amorphous SiO2 with 4.1 OH/nm², (diethylamino)trimethylsilane adsorbed, 1.45 nm² periodic slab model; ωB97M-V//r2SCAN+rVV10 (remark: not checked against measurements; one patch of a glass that a learned potential made; the slab has a lower form); molecular adsorption energy (negative if bound): -1.01 eV